Computed values

When La2RuSi(11-20) surface [R3m, no. 160] (t_film = 10.4 Å) is calculated with optB88-vdW, the work function is 3.30 eV. We ran r2SCAN meta-GGA on a (001) surface slab of NiSi (about 8 Å thick, with cobalt in place of the outermost nickel) and found that its work function is 4.58 eV. When a two-dimensional structure of AgSb2F12 [P-1, no. 2] (layer count 1) is calculated with rVV10, the work function is 9.72 eV. We ran HSE06 hybrid DFT on V5W2Cr(100) surface [I4/mmm, no. 139] (t_film = 10.6 Å) and found that its work function is 4.95 eV. We ran DFT (PBEsol) on the (001) surface of K2NiF4-type K2CoF4 [I4/mmm] (6.5 Å film) and found that its work function is 2.61 eV. When La5Ag3(110) surface [P4/mmm, no. 123] (t_film = 5.3 Å) is calculated with HSEsol, the work function is 2.78 eV. When Mg6In2N(111) surface [Fm-3m, no. 225] (t_film = 5.1 Å) is calculated with r2SCAN meta-GGA (remark: doubtful), the work function is 3.97 eV. When the (101) surface of ThCr2Si2-type BaRu2As2 [I4/mmm] (7.8 Å film) is calculated with DFT (PBEsol), the work function is 4.23 eV. We ran r2SCAN meta-GGA on VW2CN2(11-20) surface [P-6m2, no. 187] (t_film = 4.3 Å) and found that its work function is 4.34 eV. We ran DFT-LDA on Ti4C3Bi(11-20) surface [R-3m, no. 166] (t_film = 6.3 Å) and found that its work function is 3.56 eV. When sulfur at the phosphorus position in a sheet of CrPO5 (on 1 of 4 sublattice sites) is calculated with r2SCAN+rVV10, the work function is 5.96 eV. We ran DFT-LDA on VSn2(0001) surface [P6422, no. 181] (t_film = 4.9 Å) and found that its work function is 4.52 eV. We ran r2SCAN meta-GGA on Y6AlSb2(10-10) surface [P-62m, no. 189] (t_film = 7.1 Å) and found that its work function is 3.09 eV. When a (10-10) film of CuIn (about 11 Å thick) is calculated with r2SCAN meta-GGA, the work function is 4.43 eV. We ran DFT (PBEsol) on SrPt2Ge(11-20) surface [P63/mmc, no. 194] (t_film = 10.8 Å) and found that its work function is 3.92 eV. We ran r2SCAN+SOC on LaYGa2(110) surface [P4/mmm, no. 123] (t_film = 10.2 Å) and found that its work function is 3.06 eV. We ran AM05 on a (001) surface slab of YFe4Sn6 (approximately 9 Å thick, indexed in the ordered unit cell, with Si on the outermost Sn sites) and found that its work function is 4.75 eV. We ran HSE06 hybrid DFT on Ca2Pd6Sb(100) surface [C2/m, no. 12] (t_film = 4.7 Å) and found that its work function is 3.92 eV. When a (010) surface slab of ScZrZn2 (film thickness ~14 Å, {110}-oriented with respect to the parent cubic axes) is calculated with SOGGA, the work function is 3.97 eV. When a (10-11) film of IrPd2Sn4 (about 11 Å thick (on the ordered crystal's own axes), with Ge for the outermost Sn) is calculated with r2SCAN meta-GGA, the work function is 4.61 eV. We ran optPBE-vdW on a (100) film of MgHfBi (about 11 Å thick ({110} on the underlying tetragonal axes), with Hg for the outermost Mg) and found that its work function is 4.29 eV. We ran DFT (PBEsol) on the (101) surface of Rh5Al [P4/mmm] (10.6 Å film) and found that its work function is 4.66 eV. We ran r2SCAN meta-GGA on Pt2PdNi4(11-20) surface [R3m, no. 160] (t_film = 4.0 Å) and found that its work function is 4.58 eV. We ran DFT (PBEsol) on MgZr4Cu(110) surface [P4/mmm, no. 123] (t_film = 8.8 Å) and found that its work function is 3.64 eV. When Mg4Pd5Cu(101) surface [P4/mmm, no. 123] (t_film = 12.3 Å) is calculated with DFT (PBEsol), the work function is 3.80 eV. We ran HSE06 hybrid DFT on a (001) surface slab of MnGaSn (about 12 Å thick, with zinc in place of the outermost tin) (remark: doubtful) and found that its work function is 3.95 eV. We ran r2SCAN meta-GGA on the (010) surface of AuNi3Sn3 [Cm] (4.0 Å film) and found that its work function is 4.61 eV. We ran DFT (PBEsol) on the (110) surface of Ta4Ru5Zn [P4/mmm] (8.9 Å film) and found that its work function is 4.71 eV. We ran DFT (PBEsol) on Ta2WC3(001) surface [I4/mmm, no. 139] (t_film = 19.8 Å) and found that its work function is 4.01 eV. We ran r2SCAN+SOC on Hf3Zr6N(110) surface [Cmc21, no. 36] (t_film = 8.3 Å) and found that its work function is 3.59 eV. We ran DFT (PBEsol) on CaAuAs(11-20) surface [P-6m2, no. 187] (t_film = 19.5 Å) and found that its work function is 3.93 eV. When the (001) surface of CaAuGa [C2/m] (10.7 Å film) is calculated with SCAN+rVV10, the work function is 3.09 eV.